First-principles data

formula	space group	case	functional	remark	result
AgPd₂S₃	P3̄m1	neutral sulfur monovacancy, supercell size: 36 atoms, reference: pure elements	GGA-PBEsol	-	defect formation energy 1.5 eV
GaBa₄	I4/m	neutral hydrogen interstitial, 25-site supercell, μ_Ga at the Ga-rich limit	MS-PBEl	doubtful: it includes the strain energy of another functional's geometry	defect formation energy -0.6 eV
AuAgPt₃	Cm	-	GGA-PBEsol	-	energy of formation 0.0 eV/atom
(001) TaHfSi surface	I4/mmm	21.7 Å thick layer	MACE-MPA-0 (machine-learned potential)	-	surface energy 1.8 J/m2